Computed values

compound	symmetry	system	method	remark	result	experiment
NbMoAs2	P-6m2	(11-20) slab, thickness t = 7.9 Å	PBEsol	-	density of states within about 0.2 eV of the Fermi level 0.797 states/eV per atom	-
Ta3W3C5	Cm	-	PET-OMAD-S (machine-learned potential)	-	bulk modulus 326 GPa	-
hexagonal germanium oxide	-	(0001) slab, thickness t = 7.7 Å	HSE06@PBE	-	calculated band gap 4.22 eV	bulk GeO2 (hexagonal, quartz type, P3121): band gap 6.6 eV
ordered Sc0.25In0.25Al0.5N	P3m1	(11-20) slab, thickness t = 5.0 Å	LDA	doubtful: it includes the strain energy of another functional's geometry	surface energy 1.86 J/m²	-
iron	-	(001) slab, approximately 8 Å thick	PBEsol	doubtful	density of states within about 0.2 eV of the Fermi level 2.237 states/eV per atom	-
LiMg2Ag3	P-3m1	-	PBEsol	-	density of states within about 0.4 eV of the Fermi level 0.319 states/eV per atom	-
ScInAl2O6	Cm	-	PBEsol	-	density 4.457 g/cm³; mean distance to the nearest neighbour 1.836 Å; lattice constant a 12.73 Å; lattice constant b 3.144 Å; lattice constant c 5.886 Å; β of the conventional cell 101.7 °	-
rutile zinc difluoride	P42/mnm	(110) slab, thickness t = 13.6 Å	PBEsol+D3	-	surface energy 0.82 J/m²	-